Simulation summary

formula; system; theory; remark; result
reaction Si2Cl6* → 2 SiCl3* on Si-terminated CoSi2(111) precovered with 0.7 iPr-dad per nm²; 1.49 nm² cell, iPr-dad: 1,4-diisopropyl-1,4-diazabutadiene; harmonic transition-state theory on RPBE//rev-vdW-DF2; "only an estimate, as no saddle converged; may be too fast, as any rise to the separated fragments isn't counted; the reactant is unbound in this method, so this means little"; "log10 of the rate constant of the forward reaction in s⁻¹ at 200 °C -12.5; log10 of the rate constant of the forward reaction in s⁻¹ at 300 °C -8.2; log10 of the rate constant of the forward reaction in s⁻¹ at 400 °C -5.1"
elementary step MoCl5* → MoCl4* + Cl* on tetragonal MoSi2(112) (Si termination) with CH3 pre-adsorbed at 6.5 per nm²; surface cell area 1.24 nm²; harmonic transition-state theory on r2SCAN+rVV10//rev-vdW-DF2; "the same calculation in rev-vdW-DF2 missed its lab check on clean surfaces' barriers; the surface itself rearranges; includes a transfer of charge that depends on the cell, and is probably overstated; it may split as it lands; the layer has a lower arrangement that the search missed; may include a further rebuilding of the surface; may be too fast, as any rise to the separated fragments isn't counted"; "log10 of the rate constant of the forward reaction in s⁻¹ at 200 °C 6.2; log10 of the rate constant of the forward reaction in s⁻¹ at 300 °C 7.4; log10 of the rate constant of the forward reaction in s⁻¹ at 400 °C 8.2"
the reaction Cu(hfac)(vtms)* → Cu(hfac)* + vtms* on Al-terminated θ-CuAl2(001) precovered with 13.7 H per nm²; 1.83 nm² cell, hfac: hexafluoroacetylacetonate, vtms: vinyltrimethylsilane, SiC5H12; harmonic transition-state theory on optB88-vdW//rev-vdW-DF2; "the same calculation in rev-vdW-DF2 missed its lab check on clean surfaces' barriers; the surface itself rearranges; the layer rearranges into a higher form than its reference, and a lower one may exist; it may split as it lands; the barrier may be far too high, as the path may not begin at the reactant's lowest pose; the saddle has no imaginary mode on a rigid slab; may include a further rebuilding of the surface; may be too fast, as any rise to the separated fragments isn't counted; further bonds break past the saddle"; "log10 of the rate constant of the forward reaction in s⁻¹ at 200 °C -1.4; log10 of the rate constant of the forward reaction in s⁻¹ at 300 °C 1.0; log10 of the rate constant of the forward reaction in s⁻¹ at 400 °C 2.8"
Cl loss from Al(CH3)2Cl* to give Al(CH3)2* and Cl* on the Al-terminated (100) facet of RuAl already carrying 16.7 O adatoms per nm²; surface cell area 1.07 nm²; harmonic transition-state theory on optB88-vdW//rev-vdW-DF2; "the same calculation in rev-vdW-DF2 missed its lab check on clean surfaces' barriers; the surface itself rearranges; the layer rearranges into a lower form than its reference; it may split as it lands; the layer has a lower arrangement that the search missed; counts from the reactant's rearranged layer; may be too fast, as any rise to the separated fragments isn't counted"; "log10 of the rate constant of the forward reaction in s⁻¹ at 200 °C 10.3; log10 of the rate constant of the forward reaction in s⁻¹ at 300 °C 10.7; log10 of the rate constant of the forward reaction in s⁻¹ at 400 °C 11.0"
loss of an H atom from surface-bound Mo((CH3)3CN)2(N(CH3)2)2, leaving Mo((CH3)3CN)2(CH3NCH2)(N(CH3)2)* and H* on Mo(321) with a 7.8 O/nm² precoverage; surface cell area 1.67 nm²; harmonic transition-state theory on optB88-vdW//rev-vdW-DF2; "the same calculation in rev-vdW-DF2 missed its lab check on clean surfaces' barriers; the layer rearranges into a higher form than its reference, and a lower one may exist; it may split as it lands; may be too fast, as any rise to the separated fragments isn't counted"; "log10 of the rate constant of the forward reaction in s⁻¹ at 200 °C 4.7; log10 of the rate constant of the forward reaction in s⁻¹ at 300 °C 6.2; log10 of the rate constant of the forward reaction in s⁻¹ at 400 °C 7.3"
HCOOH* → COOH* + H* on Rh(111) at a MeCp precoverage of 1.9 nm⁻²; surface cell area 1.57 nm²; harmonic transition-state theory on RPBE//rev-vdW-DF2; the reactant is unbound in this method, so this means little; "log10 of the rate constant of the forward reaction in s⁻¹ at 200 °C 8.7; log10 of the rate constant of the forward reaction in s⁻¹ at 300 °C 9.4; log10 of the rate constant of the forward reaction in s⁻¹ at 400 °C 9.9"
surface reaction PtF6* + B* ⟶ PtF5* + BF* on the Pt(111) slab; -; harmonic transition-state theory on rev-vdW-DF2; this method missed its lab check on barriers; "log10(kf/s⁻¹) at 200 °C, per site at unit coverages 8.5; log10(kf/s⁻¹) at 300 °C, per site at unit coverages 9.2; log10(kf/s⁻¹) at 400 °C, per site at unit coverages 9.8; log10 of the backward rate constant in site⁻¹ s⁻¹ at 300 °C and unit coverages -17.3"
reaction Ru(cymene)(tmm)* → Ru(cymene)* + tmm* on Ru(0001) precovered with 7.5 CO per nm²; 1.59 nm² cell, cymene: p-cymene, tmm: trimethylenemethane; harmonic transition-state theory on optB88-vdW//rev-vdW-DF2; "the same calculation in rev-vdW-DF2 missed its lab check on clean surfaces' barriers; the path may rise further; only an estimate, as no saddle converged; may be too fast, as any rise to the separated fragments isn't counted"; "log10 of the rate constant of the forward reaction in s⁻¹ at 200 °C 0.6; log10 of the rate constant of the forward reaction in s⁻¹ at 300 °C 2.6; log10 of the rate constant of the forward reaction in s⁻¹ at 400 °C 4.0"